Simulation summary

Si(100)-(2×1), with one Cl on each dimer atom, etch step (*Ge)2SiCl2 + Cl(g) → (*Ge)SiCl3 + *Ge• (Cl• breaking the Si-Ge back bond, from the Si side; once the site has reacted with 1 Cl2; Ge in place of two of the site's Si neighbours), 1.18 nm² cell | RPBE//r²SCAN+rVV10 (remark: r2SCAN+rVV10 missed its lab check on barriers; includes the strain of a crowded layer; semilocal DFT tends to lower or remove radicals' barriers; the path was followed in a higher electronic state; the saddle may be that of another motion) | intrinsic activation energy (relative to the adsorbed reactant) 0.20 eV | reverse activation energy 2.10 eV
NH2-covered α-cristobalite SiO2(101) (coverage 4.9 nm⁻²), reaction N-H* + ZrCl4 → N-ZrCl3* + HCl (first ligand exchange), in-plane supercell area of 1.63 nm² | HSE06-D3(BJ)//r²SCAN+rVV10 (remark: r2SCAN+rVV10 missed its lab check on barriers; the surface is metastable, as it has a lower form) | E_a (from the adsorbed state) 1.15 eV | energy of the transition state with respect to the infinitely separated reactants -0.64 eV | transition-state energy relative to the adsorbed products 0.08 eV | largest energy rise from any state to any later state along the reaction coordinate, including product desorption 1.39 eV